Calculated properties

1. Pt2Pd5Al intermetallic (space group Pbam), neutral palladium vacancy defect (site 3 of 3), 32-atom cell, μi = μi(pure element): DFT-r2SCAN formation energy 1.27 eV
2. HfTa5Mo4 intermetallic (space group P4/mmm), (110) surface, d_slab = 6.8 Å: r²SCAN+rVV10 work function Φ 4.77 eV
3. MgGaAs (space group C2): DFT-r2SCAN cell volume per atom 22.4 A^3/atom
4. I2 O2 Sr2 Zn1 (space group I4/mmm), ultrathin sheet, 3 ML: rVV10 cleaving energy 0.33 J/m²
5. AuAlS2 (space group C2/c), (001) surface, 11.7 Å film: DFT-HSE06 computed smallest direct gap 2.736 eV
6. Hf2Co6B (hafnium cobalt boride) (space group Fm-3m): PET-OMat-S (machine-learned potential) formation energy -0.44 eV atom⁻¹
7. Cu2Al intermetallic (space group P-3m1), (11-20) surface, d_slab = 8.2 Å: DFT-r2SCAN work function Φ 4.72 eV
8. ZrCuAl intermetallic (space group P-6m2), (11-20) surface, d_slab = 6.3 Å: WC work function Φ 3.85 eV
9. CdHg2ZnS4 (space group P3m1): DFT-r2SCAN computed energy band gap 0.54 eV
10. CaZnPH (space group R-3m), (11-20) surface, 8.0 Å film: DFT-r2SCAN E_vac − E_CBM 2.61 eV
11. BaSnS3 (barium tin sulfide) (space group C2/m): MACE-MPA-0 (machine-learned potential) bulk modulus B0 27 GPa
12. TaVO5 (tantalum vanadium oxide) (space group Pmc21), neutral tantalum vacancy defect, 28 atoms per supercell: DSH computed gap between the highest occupied and lowest unoccupied levels 1.324 eV, net spin magnetisation per cell 5 Bohr magnetons, largest local spin magnetic moment μ_spin 1.498 Bohr magnetons
13. Nb3Ge2 (niobium germanide) (space group P4/mbm): DFT-PBEsol electronic density of states near the Fermi level (within about 0.2 eV) 0.625 states/eV per atom, GH 96.54 GPa, E_VRH 248.0 GPa, C11 296.0 GPa, C12 160.1 GPa, C13 135.3 GPa
14. ZrCoC (space group P-62m), (10-10) surface, 20.6 Å film: DFT-r2SCAN work function Φ 3.31 eV
15. Cu4Al intermetallic (space group P21/m), (001) surface, d_slab = 12.7 Å: DFT-r2SCAN E_surf 1.86 J/m²
16. UO2F2 (space group R-3m), sheet, 1 layer: r²SCAN+D3(BJ) cleaving energy 0.19 J/m²